{"compound": "beta-ZnC2O4", "method": "DD-RSH-CAM with spin-orbit coupling", "theoretical energy by which the lowest direct gap exceeds the band gap with the DD-RSH-CAM functional [eV]": 0.07}
{"compound": "monoclinic La2Si2O7", "space_group": "P2_1/c, #14", "method": "DD-RSH-CAM with spin-orbit coupling", "theoretical energy by which the lowest direct gap exceeds the band gap with the DD-RSH-CAM functional [eV]": 0.12}
{"compound": "zinc-blende ZnO", "method": "DD-RSH-CAM with spin-orbit coupling", "theoretical energy by which the lowest direct gap exceeds the band gap with the DD-RSH-CAM functional [eV]": 0.00}
{"compound": "chalcopyrite BeSiAs2", "method": "DD-RSH-CAM with spin-orbit coupling", "theoretical energy by which the lowest direct gap exceeds the band gap with the DD-RSH-CAM functional [eV]": 0.01}
{"compound": "rhombohedral Sc2O3", "space_group": "R-3c, #167", "method": "DD-RSH-CAM", "theoretical energy by which the lowest direct gap exceeds the band gap with the DD-RSH-CAM functional [eV]": 0.17}
{"compound": "monoclinic K3AlO3", "space_group": "C2/m, #12", "method": "DD-RSH-CAM", "theoretical energy by which the lowest direct gap exceeds the band gap with the DD-RSH-CAM functional [eV]": 0.00}